Computed values

At the PET-MAD-S 1.6+D3(BJ) (machine-learned potential) level, In3Ga2As2Sb3 (R3m, No. 160) shows a minimum optical phonon frequency ω_min at the Γ point (imaginary modes negative) of 30.07 cm-1, a mean κ_lat (T = 300 K) of 12.79 W m-1 K-1, an in-plane (⊥ c) lattice thermal conductivity at 300 K of 13.99 W m-1 K-1 and an average lattice thermal conductivity of the isotopically pure crystal at 300 K of 12.88 W m-1 K-1.